* HfMn6Sn6 (space group No. 191): r2SCAN states at the Fermi level 0.77 per eV per atom